Calculated properties

We ran PET-OMAD-S (machine-learned potential) on GaAl2P3 (C222) and found that its θD from elastic constants is 466.1 K. We ran DFT-PBEsol on WAlN2 (P3m1) and found that its θD from elastic constants is 505.8 K.